DFT results

## Pb2CuPuS5 [Cmc21]
r2SCAN meta-GGA results
computed band-gap energy (incl. SOC): 0.00 eV

## Au2SbP2 [C2/m]
r2SCAN meta-GGA results
computed band-gap energy (incl. SOC): 0.00 eV

## Li3Tl2 [R-3m]
r2SCAN meta-GGA results
computed band-gap energy (incl. SOC): 0.00 eV

## Bi2NiTeO8 [Cmmm]
r²SCAN+U results
computed band-gap energy (incl. SOC): 0.00 eV